r²SCAN gives Tb3CeNa4S8 (R-3m) a density-of-states mass of conduction electrons of 0.80 m0, a conduction-band effective DOS at room temperature of 1.8e+19 per cm³, a separation between the lowest conduction band and the next one of the same spin of 0.00 eV, a spin splitting between the conduction band edges of 0.04 eV, a hole DOS mass mdh of 18 m0 and an effective density of states at the valence band edge at room temperature of 2e+21 per cm³. r²SCAN+rVV10 predicts that Rb3LiU3Se8 (R-3m) has a density-of-states mass of conduction electrons of 6.8 m0, a conduction-band effective DOS at room temperature of 4.5e+20 per cm³, a separation between the lowest conduction band and the next one of the same spin of 0.02 eV, a spin splitting between the conduction band edges of 0.97 eV, a hole mass of 5.5 m0 and a hole DOS mass mdh of 6.0 m0. r²SCAN+rVV10 predicts that AgLaSrTe3 (Cmcm) has a density-of-states mass of conduction electrons of 0.95 m0, a conduction-band effective DOS at room temperature of 2.3e+19 per cm³, an energy separation to the next conduction band of 0.11 eV, a hole mass of 0.75 m0, a hole DOS mass mdh of 0.83 m0 and an effective density of states at the valence band edge at room temperature of 1.9e+19 per cm³. r²SCAN+rVV10 predicts that ordered Cs0.5Rb0.5TlBr4 (I-4) has a density-of-states mass of conduction electrons of 0.66 m0, a conduction-band effective DOS at room temperature of 1.4e+19 per cm³, an energy separation to the next conduction band of 0.51 eV, a hole mass of 5.1 m0, a hole DOS mass mdh of 8.3 m0 and an effective density of states at the valence band edge at room temperature of 6e+20 per cm³. r²SCAN+rVV10 gives MnCd3Se4 (P-43m) a density-of-states mass of conduction electrons of 0.15 m0, a conduction-band effective DOS at room temperature of 1.5e+18 per cm³, a separation between the lowest conduction band and the next one of the same spin of 1.06 eV, a hole mass of 1.0 m0, a hole DOS mass mdh of 2.9 m0 and an effective density of states at the valence band edge at room temperature of 1.3e+20 per cm³. r²SCAN+rVV10 gives CH6BeBr3P (Pc) a density-of-states mass of conduction electrons of 0.76 m0, a conduction-band effective DOS at room temperature of 1.7e+19 per cm³, an energy separation to the next conduction band of 0.01 eV, a hole mass of 17 m0, a hole DOS mass mdh of 11 m0 and an effective density of states at the valence band edge at room temperature of 9.7e+20 per cm³. r²SCAN gives Rh3AgCa2O8 (R3m) a density-of-states mass of conduction electrons of 11 m0, a conduction-band effective DOS at room temperature of 9.6e+20 per cm³, a separation between the lowest conduction band and the next one of the same spin of 0.13 eV, a hole mass of 3.8 m0, a hole DOS mass mdh of 8.7 m0 and an effective density of states at the valence band edge at room temperature of 6.5e+20 per cm³. r²SCAN gives PdZnF5 (C2/c) a density-of-states mass of conduction electrons of 3.0 m0, a conduction-band effective DOS at room temperature of 1.3e+20 per cm³, a separation between the lowest conduction band and the next one of the same spin of 0.05 eV, a hole mass of 0.88 m0, a hole DOS mass mdh of 6.1 m0 and an effective density of states at the valence band edge at room temperature of 3.8e+20 per cm³. r²SCAN gives Ba2CrTaS6 (Fm-3m) a density-of-states mass of conduction electrons of 1.9 m0, a conduction-band effective DOS at room temperature of 6.3e+19 per cm³, a separation between the lowest conduction band and the next one of the same spin of 0.00 eV, a hole mass of 0.85 m0, a hole DOS mass mdh of 2.5 m0 and an effective density of states at the valence band edge at room temperature of 9.6e+19 per cm³. r²SCAN+rVV10 predicts that Na2ScGaBr6 (R3) has a density-of-states mass of conduction electrons of 5.3 m0, a conduction-band effective DOS at room temperature of 3e+20 per cm³, an energy separation to the next conduction band of 0.05 eV, a hole mass of 2.7 m0, a hole DOS mass mdh of 4.1 m0 and an effective density of states at the valence band edge at room temperature of 2.1e+20 per cm³. r²SCAN gives TiVSe3 (R-3) a density-of-states mass of conduction electrons of 5.5 m0, a conduction-band effective DOS at room temperature of 3.2e+20 per cm³, a separation between the lowest conduction band and the next one of the same spin of 0.00 eV, a hole mass of 0.83 m0, a hole DOS mass mdh of 3.1 m0 and an effective density of states at the valence band edge at room temperature of 1.4e+20 per cm³. r²SCAN gives PmScB2O6 (R-3) a density-of-states mass of conduction electrons of 3.3 m0, a conduction-band effective DOS at room temperature of 1.5e+20 per cm³, an energy separation to the next conduction band of 0.35 eV, a hole mass of 1.9 m0, a hole DOS mass mdh of 4.2 m0 and an effective density of states at the valence band edge at room temperature of 2.2e+20 per cm³. r²SCAN+rVV10 predicts that C20H18N4O12S2 (P-1) has a density-of-states mass of conduction electrons of 4.3 m0, a conduction-band effective DOS at room temperature of 2.2e+20 per cm³, an energy separation to the next conduction band of 0.39 eV, a hole mass of 7.9 m0, a hole DOS mass mdh of 5.4 m0 and an effective density of states at the valence band edge at room temperature of 3.2e+20 per cm³. r²SCAN+rVV10 gives CaNaRbCl4 (Imma) a density-of-states mass of conduction electrons of 0.50 m0, a conduction-band effective DOS at room temperature of 8.8e+18 per cm³, an energy separation to the next conduction band of 0.81 eV, a hole mass of 4.5 m0, a hole DOS mass mdh of 4.8 m0 and an effective density of states at the valence band edge at room temperature of 2.7e+20 per cm³. r²SCAN gives BaSF6 (C2) a density-of-states mass of conduction electrons of 2.8 m0, a conduction-band effective DOS at room temperature of 1.2e+20 per cm³, an energy separation to the next conduction band of 1.57 eV, a hole mass of 5.5 m0, a hole DOS mass mdh of 7.5 m0 and an effective density of states at the valence band edge at room temperature of 5.1e+20 per cm³. r²SCAN+rVV10 predicts that C12H11ClFeO (P21) has a density-of-states mass of conduction electrons of 4.2 m0, a conduction-band effective DOS at room temperature of 2.1e+20 per cm³, an energy separation to the next conduction band of 0.07 eV, a hole DOS mass mdh of 29 m0, an effective density of states at the valence band edge at room temperature of 4e+21 per cm³ and a splitting of the top two valence bands of 0.00 eV. r²SCAN predicts that HgCu2O4 (I41/a) has a density-of-states mass of conduction electrons of 2.2 m0, a conduction-band effective DOS at room temperature of 8e+19 per cm³, an energy separation to the next conduction band of 0.80 eV, a hole mass of 3.9 m0, a hole DOS mass mdh of 3.7 m0 and an effective density of states at the valence band edge at room temperature of 1.8e+20 per cm³. r²SCAN+rVV10 gives Ho2DyRb3S6 (C2/m) a density-of-states mass of conduction electrons of 1.3 m0, a conduction-band effective DOS at room temperature of 3.8e+19 per cm³, an energy separation to the next conduction band of 0.51 eV, a hole mass of 0.90 m0, a hole DOS mass mdh of 1.7 m0 and an effective density of states at the valence band edge at room temperature of 5.8e+19 per cm³. r²SCAN+rVV10 gives Tl2LaTbSe4 (P2/m) a density-of-states mass of conduction electrons of 1.1 m0, a conduction-band effective DOS at room temperature of 3e+19 per cm³, an energy separation to the next conduction band of 0.14 eV, a hole mass of 0.33 m0, a hole DOS mass mdh of 0.34 m0 and an effective density of states at the valence band edge at room temperature of 4.9e+18 per cm³. r²SCAN predicts that ZnMg2BN3 (P63/mmc) has a density-of-states mass of conduction electrons of 0.27 m0, a conduction-band effective DOS at room temperature of 3.5e+18 per cm³, an energy separation to the next conduction band of 0.44 eV, a hole mass of 0.80 m0, a hole DOS mass mdh of 2.6 m0 and an effective density of states at the valence band edge at room temperature of 1.1e+20 per cm³. r²SCAN+U+rVV10 gives CrCdKCl6 (P-31c) a density-of-states mass of conduction electrons of 20 m0, a conduction-band effective DOS at room temperature of 2.2e+21 per cm³, a separation between the lowest conduction band and the next one of the same spin of 0.00 eV, a hole mass of 11 m0, a hole DOS mass mdh of 7.8 m0 and an effective density of states at the valence band edge at room temperature of 5.4e+20 per cm³. r²SCAN predicts that ordered Ga0.5Al0.5BO3 (R-3) has a density-of-states mass of conduction electrons of 1.3 m0, a conduction-band effective DOS at room temperature of 3.6e+19 per cm³, an energy separation to the next conduction band of 1.26 eV, a hole mass of 2.1 m0, a hole DOS mass mdh of 4.5 m0 and an effective density of states at the valence band edge at room temperature of 2.4e+20 per cm³. r²SCAN predicts that AgSbS2 (P2/c) has a density-of-states mass of conduction electrons of 1.1 m0, a conduction-band effective DOS at room temperature of 2.7e+19 per cm³, an energy separation to the next conduction band of 0.00 eV, a hole mass of 0.58 m0, a hole DOS mass mdh of 1.4 m0 and an effective density of states at the valence band edge at room temperature of 4e+19 per cm³. r²SCAN predicts that URaSi2O8 (Cmcm) has a density-of-states mass of conduction electrons of 26 m0, a conduction-band effective DOS at room temperature of 3.4e+21 per cm³, an energy separation to the next conduction band of 0.00 eV, a hole mass of 8.1 m0, a hole DOS mass mdh of 13 m0 and an effective density of states at the valence band edge at room temperature of 1.2e+21 per cm³.